First-principles data

crystal	space group	system	method	remark	result
Ag4Al2La	-	(100)-cut slab, ~10 Å thick, indexed on the ordered crystal's axes, outermost Ag replaced by Cu	HSE06 hybrid DFT	doubtful	mean density of states in a window of roughly ±0.2 eV centred on E_F 0.383 states/eV per atom
Pb3Cd3S5Se	P1	neutral S vacancy (site 4 of 5), 24-atom cell	r2SCAN meta-GGA	-	average outward breathing displacement of the defect's nearest neighbours -0.112 Å; max. displacement of host atoms 1.083 Å
orthorhombic magnesium orthosilicate (Mg2SiO4)	Cmc2_1	Ni atom occupying a Si lattice site, 1-in-6 replacement	PBEsol+DMFT	-	largest lasting magnetic moment of any d shell in the paramagnetic regime 0.022 Bohr magnetons; max. instantaneous d moment 1.163 Bohr magnetons
(0 1 0) monoclinic HfKO3 surface	C2/c	11.4 Å thick	HSE12s	-	calculated min. direct gap 1.067 eV
(11-20) rhombohedral AcCsS2 surface	R-3m	8.9 Å thick	HSEsol	doubtful: it includes the strain energy of another functional's geometry	specific surface energy 0.60 J/m²
(1 1 0) tetragonal MgRh2Ta surface	P4/mmm	8.6 Å thick	DFT (PBEsol)	-	specific surface energy 2.01 J/m²
hexagonal zinc telluride (ZnTe)	P6_422	Pb atom occupying a Zn lattice site, 1-in-12 replacement	optB88-vdW	doubtful: it includes the strain energy of another functional's geometry	substitution energy 0.64 eV
MgMnCr4Se8	I-4m2	-	PBEsol+DMFT	-	largest lasting magnetic moment of any d shell in the paramagnetic regime 4.749 Bohr magnetons; max. instantaneous d moment 4.777 Bohr magnetons
rhombohedral GeSc2Se4	R3m	Br atom occupying a Se lattice site (site 1 of 4), 1-in-16 replacement	r2SCAN meta-GGA	doubtful: it includes the strain energy of another functional's geometry	substitution energy 0.11 eV
tetragonal GaSi2Ta5	I4/mcm	neutral Ta vacancy (4-fold site), 32-atom supercell	HSE06 hybrid DFT	-	mean density of states in a window of roughly ±0.4 eV centred on E_F 0.284 states/eV per atom
monoclinic Al3B5N5P3	Cm	free-standing 2D crystal, 2 ML	rVV10	-	energy of cleavage 0.48 J/m²
tetragonal Pd3Ti5	P4/mmm	-	DFT (PBEsol)	-	incompressibility 159 GPa
V3S4	P63/m	Br substituting for S (4-fold site), 6.25% Br	r2SCAN meta-GGA	-	length of lattice vector a 9.181 Å; unit-cell edge length c 3.233 Å; average nearest-neighbor distance at the 4-coordinate dopant site 2.601 Å; volumetric strain based on volume per atom 1.288 %
monoclinic GaNSiSr2	P2_1/m	-	DFT (PBEsol)	-	incompressibility 54 GPa
(1 0 0) tetragonal CaGe2Rh2 surface	P4/nmm	4.2 Å thick	DFT (PBEsol)	-	mean density of states in a window of roughly ±0.2 eV centred on E_F 0.556 states/eV per atom
In4Al3As4Sb3	Cm	neutral In vacancy (next to 3 As and 1 Sb), 42-atom cell, from the pure elements	DFT (PBEsol)	doubtful: it relaxed to a cell whose proportions differ from the given one's by over 8%	formation enthalpy 1.43 eV
tetragonal In2Pd	I4/mcm	-	r2SCAN+SOC	-	mean density of states in a window of roughly ±0.4 eV centred on E_F 0.399 states/eV per atom
(1 0 0) tetragonal Hf4IrRu3 surface	I4/mmm	9.1 Å thick	DFT (PBEsol)	-	specific surface energy 2.23 J/m²
Ni6Au2Cu2In5	P3m1	Fe substituting for Ni (site 2 of 6), 1 in 18	DFT (PBEsol)	-	substitution energy 0.74 eV
tetragonal Al5NiPd4	P4/mmm	-	DFT (PBEsol)	-	atomic volume 13.6 A^3/atom
(0 1 0) orthorhombic MnPZr surface	Pnma	5.4 Å thick	HSE06 hybrid DFT	doubtful	work function Φ 3.81 eV
rhombohedral ordered MgS0.5Te0.5	R3m	-	HSE06 hybrid DFT	-	calculated min. direct gap 2.329 eV
monoclinic Br6CaPb2	C2/m	free-standing 2D crystal, 1-layer-thick film	sX-LDA	-	CBM depth below vacuum 3.99 eV
(0001) trigonal Au6Bi2Ge surface	P-3m1	12.3 Å thick	DFT (PBEsol)	-	calculated bandgap 0.00 eV
cubic Mo2O7Y2	Fd-3m	Bi atom occupying a Mo lattice site, 1-in-8 replacement	r2SCAN meta-GGA	-	length of lattice vector a 10.36 Å; average nearest-neighbor distance at the 6-coordinate dopant site 2.323 Å; volumetric strain based on volume per atom 2.758 %
tetragonal Na2RbSe4Ta	I-42m	Br atom occupying a Se lattice site, 1-in-16 replacement	r2SCAN meta-GGA	doubtful: it includes the strain energy of another functional's geometry	substitution energy 0.51 eV
rhombohedral BPt6SbSr2	R-3m	Ga atom occupying a B lattice site, 1-in-4 replacement	HSE06 hybrid DFT	-	mean density of states in a window of roughly ±0.4 eV centred on E_F 0.351 states/eV per atom
orthorhombic AgAlSe4Zn2	Fmm2	-	HSE06 hybrid DFT	-	length of lattice vector a 8.251 Å; lattice parameter b 8.252 Å; unit-cell edge length c 11.23 Å; crystallographic density D_x 5.052 g/cm³; nearest-neighbor distance averaged over all atoms 2.446 Å; average distance from Al to its 4 nearest neighbors 2.394 Å
monoclinic AuSn2	C2/c	Bi atom occupying a Sn lattice site, 1-in-16 replacement	BLYP	-	mean density of states in a window of roughly ±0.4 eV centred on E_F 0.447 states/eV per atom
hexagonal P4Ru6Zr	P-6m2	neutral P antisite on the Ru site (4-fold site), 33-atom supercell	r2SCAN+SOC	-	mean density of states in a window of roughly ±0.4 eV centred on E_F 0.389 states/eV per atom
Ca2TaIr4Si3	P-4m2	neutral Si-on-Ir antisite (site 1 of 3), 30-atom cell, from the pure elements	TM	doubtful: it includes the strain energy of another functional's geometry	formation enthalpy 1.75 eV
La3AuAl3Si2	P31m	-	vdW-DF-C09	-	mean density of states in a window of roughly ±0.4 eV centred on E_F 0.469 states/eV per atom